| crystal | case | functional | remark | interlayer binding energy (in AbC AbA stacking) [meV/Å²] | sliding barrier (out of AbC AbA stacking) [meV per unit cell] | sliding barrier per area (out of AbC AbA stacking) [meV/Å²] | sliding barrier (out of AbC BcB stacking) [meV per unit cell] | peak interlayer shear stress (out of AbC AbA stacking) [MPa] |
|---|---|---|---|---|---|---|---|---|
| parallel bilayer of H-WTe2 on ZrS2 sliding from AbC AbA to AbC BcB stacking | sites lettered from the bottom, anions in capitals, strained to a common lattice | rev-vdW-DF2 | not checked against measurements; rough, as the gap is nearly or fully closed; sensitive to the choice of valence shells | 22.98 | 27.55 | 2.470 | 9.50 | 540 |